When the Si_As–V_As center in cubic GaAs (q = 0) is calculated with r2SCAN (remark: such values missed their lab check, which had only other elements; one k-point can split like atoms by about 0.3 eV), the initial-state Ga 2p binding-energy shift from the perfect crystal (one atom 1.6 Å from the defect's centre) is 0.12 eV, the initial-state Ga 2p binding-energy shift from the perfect crystal (one atom 3.0 Å from the defect's centre) is 0.45 eV, the initial-state Ga 2p binding-energy shift from the perfect crystal (one atom 3.1 Å from the defect's centre, the lower in value of 2 sorts there) is -0.49 eV, the initial-state Ga 2p binding-energy shift from the perfect crystal (one atom 3.1 Å from the defect's centre, the higher in value of 2 sorts there) is -0.39 eV, the initial-state Ga 2p binding-energy shift from the perfect crystal (one atom 3.5 Å from the defect's centre) is 0.70 eV and the initial-state Ga 2p binding-energy shift from the perfect crystal (one atom 3.8 Å from the defect's centre) is 0.45 eV. We ran r2SCAN+rVV10 on an inhibitor layer of trimethoxy(propyl)silane (bound by Si(nPr)(OMe)3 + H* → SiC5H13O2* + CH4O) on amorphous HfO2 with 6.7 OH per nm² (1.19 nm² cell) (remark: this method missed its lab check on layers' densities and losses; one patch of a glass that a learned potential made) and found that its reaction energy per added molecule (from 0 to 0.8 per nm²) is -0.99 eV, its reaction energy per added molecule (from 0.8 to 1.7 per nm²) is -1.10 eV, its reaction energy per added molecule (from 1.7 to 2.5 per nm²) is -0.51 eV and its reaction energy per added molecule (from 2.5 to 3.3 per nm²) is 0.34 eV. We ran HSE06 on the P_Si–O_i center in α-quartz SiO2 in P3221 (charge 0, spin 1/2, about C2 symmetry, nucleus: O with 1 Si at 1.61 Å and 1 P at 1.65 Å, 2.14 Å from the atom with the most spin, mean of 2 alike) and found that its isotropic ¹⁷O hyperfine coupling a is -19.7 MHz, its axial ¹⁷O hyperfine coupling b (A∥ = a + 2b) is -21.6 MHz, its quadrupole coupling eQVzz/h of ¹⁷O is -6.78 MHz, its field-gradient asymmetry η is 0.33, its net spin on the atom (in its Voronoi cell) is 0.113 electrons and its net s spin on the atom (in its PAW sphere) is 0.003 electrons. We ran LAK with a full core hole on r2SCAN geometries on an O atom (neighbours Ga at 1.87 Å (which has 4 O), Zn at 1.90 Å (4 O), In at 2.10 Å (5 O)) in InGaZnO4 in the amorphous state (quenched structure 2, no defects, broadening of 1 eV, energy axis shifted so the ZnO peak matches experiment) (remark: not checked against measurements; a learned potential made the glass) and found that its peak cross-section of the O K-edge absorption (1st of 2 peaks) is 0.80 Mb and its peak cross-section of the O K-edge absorption (2nd of 2 peaks) is 1.01 Mb. When a Si atom (in SiH2; bonded to 2 H, and to 4 Mo of the surface) of the adsorbed product of the step SiH3* → SiH2* + H* (earlier: SiH4 dissociates at its bond to H) on clean Mo(110) surface (coverage = 0.89/nm2) is calculated with r2SCAN+rVV10 (remark: the product may have lower forms), the shortest bond length Si-H is 1.49 Å, the longest bond length Si-H is 1.71 Å, the shortest bond length Si-Mo (to the surface) is 2.46 Å, the longest bond length Si-Mo (to the surface) is 3.04 Å and the height above the adsorbate-free surface's top heavy atom is 1.9 Å. When Be-doped wurtzite AlN with 18.8% cation substitution and compensating N vacancies on 6.25% of N sites (relaxed lattice parameters and positions (zero stress), one Al39Be9N45 SQS, no configurational averaging) is calculated with HSE06 (remark: this method missed its lab check), the calculated band gap (counting any defect levels) is 3.44 eV. When the gas-phase electron-impact dissociative ionization e + AlHBr2 → AlBr2⁺ + H + 2e is calculated with PBE0-D3(BJ)//ωB97X-D3(BJ) (remark: not checked against measurements), the thermochemical threshold energy at 0 K is 10.93 eV. We ran HSE06 on a Cu_i center in cristobalite-like GeSe2 in I-42d (remark: this charge state isn't settled) and found that its distance from the Cu atom to its nearest neighbour, Se (charge +1) is 2.46 Å and its distance from the Cu atom to its nearest neighbour, Se (charge -1) is 2.35 Å. When the laterally shifted antiphase boundary on (110) in GaP in F-43m (with an in-plane translation away from the ideal structure) is calculated with HSE06 on r2SCAN geometries (remark: not checked against measurements), the fault energy is 801 mJ/m². When the reaction [C5H7O2]* + HfCp(NMe2)3 → NMe2* + [C5H7O2]Hf(C5H5)(NMe2)2* (HfCp(NMe2)3 = (cyclopentadienyl)tris(dimethylamido)hafnium) at a full inhibitor layer of acetylacetone (enol) (bound by Hacac → C5H7O2* + ½ H2; 2.7 per nm²), less one molecule per cell, on clean Cu(111) surface (cell footprint 1.48 nm², gas pressure set to 10 Pa) is calculated with transition-state theory on rev-vdW-DF2//r2SCAN+rVV10 (remark: not checked against measurements; a product has no bond to the surface, and might desorb; an unconfirmed saddle; with estimated vibrations), the log10 of the reverse rate constant in s⁻¹ (250 °C) is -2.5. When the gas-phase protolysis Ti(N(CH3)2)4 + HCOOH → Ti(N(CH3)2)3(HCOO) + HN(CH3)2 is calculated with ωB97X-D3(BJ), the Ti-O distance (new bond in the first product) is 2.14 Å, the Ti-O Mayer bond order (new bond in the first product) is 0.92, the Hirshfeld charge on the Ti in the first product is 0.50 e, the H-N distance (new bond in the second product) is 1.01 Å and the H-N Mayer bond order (new bond in the second product) is 0.98. When the reaction Si2H6(g) → SiH3* + SiH3* (dissociative adsorption) at the two atoms of one dimer (bare Si and bare Si) on otherwise H-covered Si(001)-2×1, with one Ge atom just under the site (2.36 nm² cell) is calculated with transition-state theory on rev-vdW-DF2//r2SCAN+rVV10 (remark: r2SCAN+rVV10 missed its lab check on barriers), the log10 of the rate of crossing the barrier in s⁻¹ (from the gas at 1 Torr, per free site, 400 °C) is 0.9, the log10 of the rate of crossing the barrier in s⁻¹ (from the gas at 1 Torr, per free site, 600 °C) is 1.1, the log10 of the rate of crossing the barrier in s⁻¹ (from the gas at 1 Torr, per free site, 800 °C) is 1.3, the log10 of the rate of crossing the barrier in s⁻¹ (from the gas at 1 Torr, per free site, 1000 °C) is 1.4, the log10 of the rate constant of crossing the barrier in s⁻¹ (from the adsorbed state, 400 °C) is 9.0 and the log10 of the rate constant of crossing the barrier in s⁻¹ (from the adsorbed state, 600 °C) is 9.8.